tetragonal MgCd4Se5 (I-4, tetragonal) was studied in r²SCAN+rVV10 and r²SCAN, where its ν of the strongest IR band equals 171 1/cm, its intensity of the strongest IR band equals 529 km/mol, its combined IR intensity of all vibrational modes equals 1798 km/mol and its largest ωLO among the polar modes equals 296 1/cm.

triclinic SrCuO2(O2) (P-1, triclinic) was studied in r²SCAN and HSE06, where its ν of the strongest IR band equals 669 1/cm, its intensity of the strongest IR band equals 514 km/mol, its combined IR intensity of all vibrational modes equals 1778 km/mol and its largest ωLO among the polar modes equals 1137 1/cm.

Within r²SCAN, Cu2HgSiSe2S2 (C2) is found to have a ν of the strongest IR band of 435 1/cm, an intensity of the strongest IR band of 607 km/mol, a combined IR intensity of all vibrational modes of 2215 km/mol and a largest ωLO among the polar modes of 501 1/cm.

Within r²SCAN, Ca2GeB2O7 (P-421m) is found to have a ν of the strongest IR band of 647 1/cm, an intensity of the strongest IR band of 2197 km/mol, a combined IR intensity of all vibrational modes of 9735 km/mol and a largest ωLO among the polar modes of 1308 1/cm.

delafossite CuScO2 (R-3m, rhombohedral) was studied in r²SCAN, where its ν of the strongest IR band equals 354 1/cm, its intensity of the strongest IR band equals 2098 km/mol, its combined IR intensity of all vibrational modes equals 3023 km/mol and its largest ωLO among the polar modes equals 747 1/cm.

orthorhombic PdCrO4 (Cmmm, orthorhombic) was studied in r²SCAN+U and HSE06, where its ν of the strongest IR band equals 687 1/cm, its intensity of the strongest IR band equals 1913 km/mol, its combined IR intensity of all vibrational modes equals 7618 km/mol and its largest ωLO among the polar modes equals 819 1/cm.

tetragonal AmOCl (P4/nmm, tetragonal) was studied in PBEsol+U, where its ν of the strongest IR band equals 328 1/cm, its intensity of the strongest IR band equals 1139 km/mol, its combined IR intensity of all vibrational modes equals 1735 km/mol and its largest ωLO among the polar modes equals 540 1/cm.

Ba4Zn3F14 (P-62m) was studied in r²SCAN, where its ν of the strongest IR band equals 179 1/cm, its intensity of the strongest IR band equals 849 km/mol, its combined IR intensity of all vibrational modes equals 4612 km/mol and its largest ωLO among the polar modes equals 471 1/cm.

hexagonal LiTcO4·3H2O (P63mc, hexagonal) was studied in r²SCAN+rVV10 and r²SCAN, where its ν of the strongest IR band equals 3614 1/cm, its intensity of the strongest IR band equals 4799 km/mol, its combined IR intensity of all vibrational modes equals 10616 km/mol and its largest ωLO among the polar modes equals 3659 1/cm.

Within r²SCAN+U and HSE06, tapiolite-(Mn) (MnTa2O6) is found to have a ν of the strongest IR band of 206 1/cm, an intensity of the strongest IR band of 3906 km/mol, a combined IR intensity of all vibrational modes of 14115 km/mol and a largest ωLO among the polar modes of 876 1/cm.

Within r²SCAN, tetragonal inverse spinel Zn2GeO4 is found to have a ν of the strongest IR band of 436 1/cm, an intensity of the strongest IR band of 744 km/mol, a combined IR intensity of all vibrational modes of 4307 km/mol and a largest ωLO among the polar modes of 710 1/cm.

Within r²SCAN+U and HSE06, trigonal Ti2V4O9 (P-3c1, trigonal) is found to have a ν of the strongest IR band of 439 1/cm, an intensity of the strongest IR band of 8809 km/mol, a combined IR intensity of all vibrational modes of 22354 km/mol and a largest ωLO among the polar modes of 726 1/cm.

Within r²SCAN, monoclinic TiRhSn (Cm, monoclinic) is found to have a ν of the strongest IR band of 239 1/cm, an intensity of the strongest IR band of 324 km/mol, a combined IR intensity of all vibrational modes of 1557 km/mol and a largest ωLO among the polar modes of 280 1/cm.

BaAgAuGeS4 (C2) was studied in r²SCAN+rVV10 and r²SCAN, where its ν of the strongest IR band equals 364 1/cm, its intensity of the strongest IR band equals 299 km/mol, its combined IR intensity of all vibrational modes equals 1823 km/mol and its largest ωLO among the polar modes equals 414 1/cm.

Within r²SCAN and HSE06, rhombohedral GdBiO3 (R-3, rhombohedral) is found to have a ν of the strongest IR band of 223 1/cm, an intensity of the strongest IR band of 2255 km/mol, a combined IR intensity of all vibrational modes of 5103 km/mol and a largest ωLO among the polar modes of 611 1/cm.

Within r²SCAN, triclinic Lu3NbO7 (P-1, triclinic) is found to have a ν of the strongest IR band of 387 1/cm, an intensity of the strongest IR band of 1183 km/mol, a combined IR intensity of all vibrational modes of 12944 km/mol and a largest ωLO among the polar modes of 756 1/cm.

orthorhombic Sr2YGaS5 (Cmc21, orthorhombic) was studied in r²SCAN, where its ν of the strongest IR band equals 197 1/cm, its intensity of the strongest IR band equals 601 km/mol, its combined IR intensity of all vibrational modes equals 3461 km/mol and its largest ωLO among the polar modes equals 406 1/cm.

La2O2(O2) (C2/m) was studied in r²SCAN, where its ν of the strongest IR band equals 233 1/cm, its intensity of the strongest IR band equals 1208 km/mol, its combined IR intensity of all vibrational modes equals 4062 km/mol and its largest ωLO among the polar modes equals 537 1/cm.

orthorhombic TmAgSe2 (P212121, orthorhombic) was studied in r²SCAN, where its ν of the strongest IR band equals 126 1/cm, its intensity of the strongest IR band equals 238 km/mol, its combined IR intensity of all vibrational modes equals 871 km/mol and its largest ωLO among the polar modes equals 208 1/cm.

orthorhombic Cs3TaS4 (Pnma, orthorhombic) was studied in r²SCAN+rVV10 and r²SCAN, where its ν of the strongest IR band equals 415 1/cm, its intensity of the strongest IR band equals 402 km/mol, its combined IR intensity of all vibrational modes equals 1446 km/mol and its largest ωLO among the polar modes equals 444 1/cm.

orthorhombic K(NH3)2NH2 (C2221, orthorhombic) was studied in r²SCAN+rVV10 and r²SCAN, where its ν of the strongest IR band equals 3172 1/cm, its intensity of the strongest IR band equals 1229 km/mol, its combined IR intensity of all vibrational modes equals 4006 km/mol and its largest ωLO among the polar modes equals 3475 1/cm.

trigonal Na3RhCl6 (P-31c, trigonal) was studied in r²SCAN, where its ν of the strongest IR band equals 304 1/cm, its intensity of the strongest IR band equals 319 km/mol, its combined IR intensity of all vibrational modes equals 1032 km/mol and its largest ωLO among the polar modes equals 325 1/cm.

Within r²SCAN+rVV10 and r²SCAN, tetragonal BaGe2As2 (P42mc, tetragonal) is found to have a ν of the strongest IR band of 261 1/cm, an intensity of the strongest IR band of 292 km/mol, a combined IR intensity of all vibrational modes of 910 km/mol and a largest ωLO among the polar modes of 272 1/cm.

orthorhombic PbZrF6 (Cmme, orthorhombic) was studied in r²SCAN, where its ν of the strongest IR band equals 432 1/cm, its intensity of the strongest IR band equals 873 km/mol, its combined IR intensity of all vibrational modes equals 3466 km/mol and its largest ωLO among the polar modes equals 596 1/cm.

tetragonal AgAlSnSe4 (I-4, tetragonal) was studied in r²SCAN+rVV10 and r²SCAN, where its ν of the strongest IR band equals 366 1/cm, its intensity of the strongest IR band equals 577 km/mol, its combined IR intensity of all vibrational modes equals 1454 km/mol and its largest ωLO among the polar modes equals 382 1/cm.

Within r²SCAN, tetragonal Li2SrGeS4 (I-42m, tetragonal) is found to have a ν of the strongest IR band of 368 1/cm, an intensity of the strongest IR band of 1390 km/mol, a combined IR intensity of all vibrational modes of 2866 km/mol and a largest ωLO among the polar modes of 450 1/cm.

monoclinic Ca3P3N7 (P2/c, monoclinic) was studied in r²SCAN, where its ν of the strongest IR band equals 965 1/cm, its intensity of the strongest IR band equals 2886 km/mol, its combined IR intensity of all vibrational modes equals 15494 km/mol and its largest ωLO among the polar modes equals 1215 1/cm.

Within r²SCAN+U and HSE06, tetragonal MoSb4O12 (I4/mmm, tetragonal) is found to have a ν of the strongest IR band of 728 1/cm, an intensity of the strongest IR band of 3225 km/mol, a combined IR intensity of all vibrational modes of 14355 km/mol and a largest ωLO among the polar modes of 896 1/cm.

Al10Ge2O19 (Cmc21) was studied in r²SCAN, where its ν of the strongest IR band equals 551 1/cm, its intensity of the strongest IR band equals 1379 km/mol, its combined IR intensity of all vibrational modes equals 21996 km/mol and its largest ωLO among the polar modes equals 1045 1/cm.

rhombohedral Sn2P2S6 (R-3, rhombohedral) was studied in r²SCAN+rVV10 and r²SCAN, where its ν of the strongest IR band equals 554 1/cm, its intensity of the strongest IR band equals 3046 km/mol, its combined IR intensity of all vibrational modes equals 5246 km/mol and its largest ωLO among the polar modes equals 588 1/cm.

Within r²SCAN+rVV10 and r²SCAN, tetragonal Ba2Sr2As2O (I4/mmm, tetragonal) is found to have a ν of the strongest IR band of 328 1/cm, an intensity of the strongest IR band of 1237 km/mol, a combined IR intensity of all vibrational modes of 3314 km/mol and a largest ωLO among the polar modes of 362 1/cm.

Within r²SCAN, AgTaO3 (R3c) is found to have a ν of the strongest IR band of 133 1/cm, an intensity of the strongest IR band of 2012 km/mol, a combined IR intensity of all vibrational modes of 9691 km/mol and a largest ωLO among the polar modes of 770 1/cm.